DFT results

O vacancy in the vicinity of the a-SiO2/a-Al2O3 interface, site in the amorphous Al2O3 film, 2.6 Å off interface 1, CN = 3 (Al)
functional: hybrid DFT (HSE06)
remark: one site in one model; this method missed its lab check
effective correlation energy U for defect charge q = 0: 2.10 eV

a Si dangling bond (backed by three Si) near the interface of HfO2/SiO2 on Si(001) (model 2), 0.8 Å into the Si from interface 1, the upper (001) face of Si against SiO2
functional: HISS
remark: one site in one model; the same calculation in HSE06 failed its lab check
effective correlation energy U for defect charge q = 0: 1.01 eV

H_i near the SiO2/Si0.75Ge0.25(110) interface, Si0.75Ge0.25 strained to Si, 5.2 Å inside a-SiO2 from interface 2, coordinated by 1 O (q = +1) or 1 Si (q = -1)
functional: HISS
remark: one site in one model; the same calculation in HSE06 missed its lab check
effective correlation energy U for defect charge q = 0: -0.93 eV

nitrogen incorporated in place of oxygen in an amorphous oxide of In, Ga and Zn in the atomic ratio 1:2:1, on a fourfold-coordinated O site with Zn (1.93, 1.94, 2.01 Å) and Ga (2.02 Å) neighbors in the pristine host
functional: HSE06 (relaxed in HSE06)
remark: a learned potential made the glass; not checked against measurements, and a related check on crystals missed; one site in one model
effective U of the defect: 0.15 eV

O2 interstitial in amorphous InGaZnO4 with a low mass density of 5.53 g cm⁻³, site: beside a void, form at q = 0: triplet O2, metal bonds: none on the first O, Zn at 2.38 Å on the second O
functional: HSE06 (relaxed in HSE06)
remark: a learned potential made the glass; not checked against measurements, and a related check on crystals missed; one site in one model
effective U of the defect: 0.35 eV

N on O's site in amorphous In-Ga-Zn oxide (In:Ga:Zn = 1:1:4), at an O site originally bonded to Ga at 1.82 Å, Zn at 1.90 Å, Zn at 1.94 Å
functional: HSE06 (relaxed in HSE06)
remark: a learned potential made the glass; not checked against measurements, and a related check on crystals missed; one site in one model
effective U of the defect: 0.35 eV

interstitial O in amorphous In-Ga-Zn oxide (In:Ga:Zn = 4:2:3), at a site where it rests at charge 0 as a peroxide ion, with O bonded to In at 2.12 Å, In at 2.20 Å, In at 2.55 Å, and O bonded to Zn at 1.94 Å, In at 2.18 Å, Ga at 2.23 Å
functional: HSE06 (relaxed in HSE06)
remark: a learned potential made the glass; not checked against measurements, and a related check on crystals missed; one site in one model; includes a lasting rearrangement of the glass
effective U of the defect: -0.88 eV

V_N near the SiO2/Si3N4 interface, site in the amorphous Si3N4 film, 6.2 Å off interface 2, CN = 3 (Si)
functional: TASK
remark: one site in one model; not converged with the cell's size; the same calculation in HSE06 missed its lab check
effective correlation energy U for defect charge q = -3: 1.14 eV